[ωB97X-D3(BJ)] protolytic elimination of HF from Ga(OH)2F + H2O to form Ga(OH)3 in the gas phase: d(Ga-F) for the reacting bond of reactant 1 = 1.76 Å, Mayer's bond order for the reacting gallium-fluorine bond in the first-listed reactant = 0.98, Hirshfeld partial charge on the Ga atom of the first reactant = 0.73 e, second reactant's reacting H–O bond length = 0.96 Å, Mayer bond order (MBO) of the reactive H–O bond in the second reactant = 1.00
[LAK on r2SCAN geometries] amorphous In-Zn oxide (In:Zn = 1:3), Zn atom (bonded to 4 O; 2.37 Å from the defect) (the lower in coupling of 2 such) at interstitial H (charge -1; as H on metal; nearest metals Zn at 1.6 Å, Zn at 2.4 Å, Zn at 2.4 Å, Zn at 2.7 Å and Zn at 3.2 Å) (remark: such values missed their lab check; a learned potential made the glass; usually not the lowest form at this charge; includes a lasting rearrangement of the glass): ⁶⁷Zn quadrupolar coupling constant C_Q = -18.7 MHz